{"compound": "β-Si3N4(0001) functionalized with NH2 at 6.0/nm² and NH at 6.0/nm²", "system": "band of the C-C stretch of CH3 bonded to C (mixed with the skeletal bend at C bonded to three C and Hf; one mode per cell) at the reacting site after the step N-H* + Hf(MeCp)2Me(OMe) → N-Hf(MeCp)2(OMe)* + CH4, A_cell = 1.5 nm²", "method": "rev-vdW-DF2", "remark": "the product may have lower forms", "mean bond distance of the stretching bonds [Å]": 1.500}
{"compound": "monoclinic HfO2", "system": "indium–nitrogen complex (In_Hf–N_O), charge +3, spin 1/2, on the O site with 3 Hf at a mean 2.08 Å, about C1 symmetry, nucleus: N with 2 O at 1.34 to 1.37 Å and 2 Hf at 2.43 to 2.58 Å, part of the defect and with the most spin", "method": "DFT-HSE06", "net p-electron spin within the atom's projector augmented-wave sphere [electrons]": 0.482}
{"compound": "Al7BN8", "space_group": "Cm, No. 8", "system": "interstitial silicon atom, alloy with an ordered atomic arrangement", "method": "DFT-r2SCAN", "remark": "the spin is unsure; a lower state may be missing; the guest may have taken a host atom's site", "unpaired electron number in the q = +4 state": 0.0}
{"compound": "the aqueous half-reaction [Ti(NH3)(H2O)6]⁴⁺ + e⁻ ⇌ [Ti(NH3)(H2O)5]³⁺ + H2O", "method": "LC-ωPBE-D3(BJ)/SMD//B3LYP-D4 with no outer waters and a literature proton hydration energy", "remark": "the same calculation in ωB97M-V/SMD missed its lab check; the method's mean absolute error on like measurements is 0.44 V", "standard-state reduction potential referenced to SHE [V]": 2.47}
{"compound": "wurtzite BeO", "space_group": "P6_3mc, No. 186", "system": "zinc hopping between interstitial positions, path: the lowest for long-range travel within one plane, charge +2", "method": "DFT-r2SCAN", "remark": "not checked against measurements", "lowest principal value of the elastic dipole difference, saddle point minus orientation-averaged ground state (positive = expansive) [eV]": -1.3, "intermediate principal component of the activation elastic dipole, saddle point minus orientation-averaged ground state (positive if it expands the crystal) [eV]": 0.8, "max. principal value of the migration dipole tensor, transition state minus orientational average of the ground state (> 0 for expansion) [eV]": 3.7}
{"compound": "Si-Si scission by F⁻(aq) (Si model cluster: SiH(SiH3)2-SiH3)", "system": "associative path, 1 extra explicit water, 1 M etchant", "method": "LC-ωPBE-D3(BJ)/SMD//B3LYP-D4", "remark": "this method missed its lab check; the change with temperature is unreliable; with so few waters the barrier may be far off", "log₁₀(k_TST/s⁻¹) per bond (80 °C, [etchant] = 1 M)": -2.5}
{"compound": "reaction Ni(tmeda)Cl2* → NiCl2* + tmeda* on Al/Ni-terminated NiAl(110) precovered with 5.5 C2H5 per nm²", "system": "1.64 nm² cell, tmeda: tetramethylethylenediamine", "method": "rev-vdW-DF2", "remark": "this method missed its lab check on clean surfaces' barriers; the layer has a lower arrangement that the search missed; the search may have missed a lower arrangement of the layer; any barrier to entering the layer is left out; DFT didn't follow the whole path", "transition-state level on the energy profile, with the gas-phase reactant as zero [eV]": -0.27}
{"compound": "Ta at the Σ9 (221)[1-10] symmetric tilt grain boundary in fcc Rh", "system": "substituting for Rh, 4.62 solute atoms per nm²", "method": "DFT-r2SCAN", "nearest-neighbor Ta-Rh distance (shortest) [Å]": 2.67, "nearest-neighbor Ta-Ta distance (shortest) [Å]": 2.69, "Ta solute Bader net charge [e]": 1.38, "increase in normal expansion over the pure, solute-free grain boundary [Å]": 0.09}
{"compound": "In at the (11-21)[1-100] symmetric tilt grain boundary of hcp Ru", "system": "one segregated atom for every 0.84 nm² of boundary", "method": "DFT-r2SCAN", "remark": "not checked against measurements; the host has moments that may be an artifact", "E(solute at its as-cleaved free-surface site) − E(solute on a substitutional site in bulk Ru) [eV]": -2.43}
{"compound": "zinc-blende InP", "space_group": "F-43m", "system": "Si on In's site next to interstitial H, in its lowest form at each charge", "method": "DD-r²SCAN", "lowest principal value of the force dipole tensor at defect charge q = 0 (positive when it dilates the crystal) [eV]": -6.1, "intermediate principal elastic dipole component, charge 0 (sign convention: positive = expansive) [eV]": -6.1, "largest principal value of the elastic dipole tensor in charge state 0 (positive for lattice expansion) [eV]": -5.2}
{"compound": "an extra Ag atom in amorphous Al3O3N", "system": "charge +1, Fermi level at mid-gap, mean over cells' lowest sites", "method": "DD-PBE0 on r²SCAN geometries", "remark": "not checked against measurements; a learned potential made the glass", "solution energy relative to an isolated Ag atom [eV]": -0.98}
{"compound": "amorphous In-Ga mixed oxide with a molar In-to-Ga ratio of 1:1", "system": "O atom (neighbours In at 2.04 Å (which has 5 O), In at 2.07 Å (5 O), In at 2.10 Å (5 O); 2.58 Å from the defect) at an O vacancy (charge +2; the missing O was bonded to 3 In and 1 Ga; nearest metals In at 2.4 Å, In at 2.5 Å, Ga at 2.7 Å, In at 2.7 Å and Ga at 3.2 Å), spectral broadening 1 eV, measured ZnO peak used as the energy calibration standard", "method": "r²SCAN with a full core hole", "remark": "not checked against measurements; a learned potential made the glass; the structure isn't a minimum in HSE06", "O K-edge absorption cross section at the 1st of 4 peaks [Mb]": 0.97, "σ_abs at O K-edge peak 2 of 4 [Mb]": 0.70, "σ_peak (O K-edge XAS, peak 3 of 4) [Mb]": 0.79, "O K-edge XAS peak cross-section (peak 4 of 4) [Mb]": 0.47}